First-principles data

pristine monoclinic HfO$_{2}$(001), Si atom (in H5Si2; bonded to 3 H and Si) of reacted Si2H6 (split into H5Si2 (on Hf and O) and H (on Hf)), areal coverage of 0.95 per square nanometer by r2SCAN+rVV10 (remark: the surface is metastable, as it has a lower form; other products may be lower) → Si-H bond length (min) 1.48 Å, d$_{max}$(Si–H) 1.49 Å, d_Si-Si 2.34 Å, height h above the top non-H atom of the adsorbate-free slab 2.8 Å
a Si dangling bond (backed by three O) near the interface of SiO2 on Si0.75Ge0.25(001) strained to Si, 3.6 Å into the amorphous SiO2 from interface 2, total charge 0, reaction: Si-H + H2S → Si-SH + H2 by r2SCAN+rVV10 (remark: one path at one site in one model; the products have a lower arrangement; not checked against measurements) → energy of the final state with respect to the neutral passivated site alone and a free H$_{2}$S molecule -0.50 eV
pristine Ir(111), C atom (in C10H9Co2O4; bonded to C, and to 3 Ir of the surface) of reacted dicobalt hexacarbonyl tert-butylacetylene (split into C10H9Co2O4 (on Ir), 2 × CO (on Ir) and H (on Ir)), areal coverage of 0.63 per square nanometer by PBEsol ΔSCF on r2SCAN+rVV10 geometries (remark: its lab check passed, but had no case like this; other products may be lower) → binding energy of the C 1s photoemission line (zero at the Fermi level, calibrated using one measured line) 284.37 eV
gaseous C5F12, name: perfluoropentane by G0W0@ωB97X-D3(BJ)//ωB97X-D3(BJ) → BE of occupied level 1 (levels counted from the highest, degeneracies grouped) 13.2 eV, BE of occupied level 2 (levels counted from the highest, degeneracies grouped) 14.7 eV, BE of occupied level 3 (levels counted from the highest, degeneracies grouped) 15.5 eV, BE of occupied level 4 (levels counted from the highest, degeneracies grouped) 16.1 eV, BE of occupied level 5 (levels counted from the highest, degeneracies grouped) 16.4 eV, BE of occupied level 6 (levels counted from the highest, degeneracies grouped) 16.8 eV
Si(100)-(2×1), with one H on each dimer atom, band of the C-H stretch of CH bonded to two C and Hf (8 modes per cell) at the reacting site after the step Si-H* + Hf(MeCp)2Me(OMe) → Si-Hf(MeCp)2(OMe)* + CH4, 1.2 nm² cell by DFT-PBEsol (remark: not checked against measurements; the product may have lower forms) → out-of-plane IR intensity per cell 1.7 km/mol
perovskite cell of 8 BaTiO$_{3}$ units with co-substitution of 1 Ba by Na and 1 Ti by Ta, monoclinic Cm, one special quasirandom structure, stress-free, pseudocubic axes a ≤ b ≤ c by r2SCAN+rVV10 (remark: not checked against measurements) → cell parameter a 3.998 Å, lattice constant b 3.998 Å, unit-cell edge length c 4.000 Å, volume per f.u. 63.95 Å^3, average cation–anion–cation bond angle between linked octahedra 172.9 degrees, largest cell-angle deviation Δθ$_{max}$ from 90° 0.2 degrees
amorphous 2:3:1 indium-gallium-zinc oxide, O atom (bonded to 1 In and 2 Ga at 1.84 to 2.29 Å), undefected host, quenched structure no. 7 by DFT (r2SCAN) (remark: such values missed their lab check; a learned potential made the glass) → ¹⁷O quadrupolar coupling constant C_Q 5.59 MHz, quadrupolar asymmetry parameter η$_{Q}$ 0.51
COH adsorbed on Si-terminated ZrSi$_{2}$(021) (axes c < a < b) by rev-vdW-DF2 → net adsorbate charge (Bader partitioning of the electron density) -1.64 e, ΔΦ$_{ads}$ at an area of 0.92 nm² per adsorbate -0.16 eV, highest-frequency harmonic mode of the adsorbate 3575 cm-1
wurtzite gallium mononitride, P–F complex (P$_\text{N}$–F$_\text{i}$), total spin moment of 1 μB in the 0 charge state and 0 μB in the -1 charge state by hybrid DFT (HSE06) (remark: one charge is never the lowest (negative U); such barriers missed their lab check, and real ones can be far lower) → ΔE$_{b}$ for electron capture, q = 0 (classical, from potential energy curves along the configuration coordinate) 0.21 eV, nonradiative electron capture barrier in the Marcus approximation, charge state 0 before capture 0.41 eV, activation barrier for capture of a hole at charge -1, Marcus model 0.04 eV
WO$_{2}$Cl$_{2}$* dissociation into WO$_{2}$Cl* and Cl* on the Si-terminated (112) surface of tetragonal WSi$_{2}$ with 18.5 preadsorbed W atoms per nm², lateral cell area: 1.24 nm² by optB88-vdW//rev-vdW-DF2 (remark: the same calculation in rev-vdW-DF2 missed its lab check on clean surfaces' barriers; the surface itself rearranges; the layer is metastable; the clean surface's value is doubtful) → ΔE$_{a}$,app (covered − clean), with gas-phase reference states -5.23 eV
In-Zn-O in the amorphous phase (In:Zn at. ratio 1:2), Zn atom (bonded to 4 O at 1.87 to 2.09 Å), undefected host, quenched structure no. 5 by DFT (r2SCAN) (remark: such values missed their lab check; a learned potential made the glass) → C_Q(⁶⁷Zn) -23.2 MHz, quadrupolar asymmetry parameter η$_{Q}$ 0.62
gas-phase reaction TaH$_{3}$Cl$_{2}$ + H$_{2}$ → TaH$_{4}$Cl + HCl by collision-limit rate theory on ωB97M-V//ωB97X-D3(BJ) (remark: this method missed its lab check on rates; no saddle was found, and the real rate may be far lower) → log10 of an upper limit on the reaction probability per collision at 100 °C in the high-pressure limit -25.7, log10 of an upper limit on the reaction probability per collision at 200 °C in the high-pressure limit -20.1, log10 of an upper limit on the reaction probability per collision at 300 °C in the high-pressure limit -16.4, log10 of an upper limit on the reaction probability per collision at 400 °C in the high-pressure limit -13.8